Simulation summary

RbPb2YF8 [Pmmm, No. 47]; r²SCAN; m_e* 0.58 m_0
Sr2Ca3As3 [P6_3/mcm, No. 193]; r²SCAN+rVV10; unsigned quadrupole coupling constant (QCC) of Ca 3.82 MHz; max. NQR freq. (Ca) 0.773 MHz; EFG V_zz (As) 4.85 ×10²¹ V/m²; As quadrupolar asymmetry parameter η_Q 0.53; unsigned quadrupole coupling constant (QCC) of As 36.5 MHz; max. NQR freq. (As) 19.1 MHz